DFT results

Pb3(PO4)2 (space group Cm) | r²SCAN+rVV10 | density: 7.75 g/cm³ | cohesive energy: 5.12 eV/atom; vs observed: Pb3(PO4)2 (low-temperature monoclinic, C2/c): density 7.43 g/cm³ (single crystal, X-ray density)
tetragonal FePd₂Au intermetallic (space group #139) | DFT (r2SCAN) | density: 12.87 g/cm³ | energy above competing phases: 15 meV/atom | cohesive energy: 4.22 eV/atom | states at Fermi level: 0.39 per eV per atom
cubic W₃Be intermetallic (space group #223) | DFT (PBE) | density: 16.00 g/cm³ | energy above competing phases: 242 meV/atom | cohesive energy: 7.10 eV/atom | states at Fermi level: 0.36 per eV per atom
Ni3GeBiS2 (space group R-3m) | DFT (r2SCAN) | density: 7.51 g/cm³ | energy above competing phases: 89 meV/atom | cohesive energy: 3.98 eV/atom | states at Fermi level: 0.28 per eV per atom
monoclinic lithium molybdate(IV) (space group #12) | DFT (r2SCAN) | density: 5.00 g/cm³ | energy above competing phases: 51 meV/atom | cohesive energy: 5.06 eV/atom | states at Fermi level: 0.03 per eV per atom; vs observed: Li2MoO3 (α, cubic, Fm-3m): density 4.89 g/cm³ (X-ray density, X-ray diffraction)
hexagonal Laves phase Os₂Tm | DFT (PBE) | density: 17.15 g/cm³ | energy above competing phases: -209 meV/atom | states at Fermi level: 1.06 per eV per atom
ZnHfF6 (space group P312) | DFT (r2SCAN) | density: 5.58 g/cm³ | energy above competing phases: 21 meV/atom | cohesive energy: 5.14 eV/atom
monoclinic Ca₂FeIrO₆ (calcium iron iridium oxide) (space group #14) | DFT (r2SCAN) | density: 6.22 g/cm³ | cohesive energy: 5.39 eV/atom | states at Fermi level: 0.17 per eV per atom